Computed values

With GGA-PBEsol, we obtain for the band of the symmetric B-Cl stretch of Cl bonded to B (mixed with the skeletal bend at B bonded to two Cl and O; motion of the slab's own bonds; one mode per cell) at the reacting site after the step O-H* + BCl3 → O-BCl2* + HCl on α-cristobalite SiO2(101) with 4.9 single silanols per nm² (1.6 nm² cell) (remark: such values missed their lab check in r2SCAN+rVV10; the product may have lower forms; less sure, as it couples to atoms that were held) a harmonic wavenumber of 515 cm-1.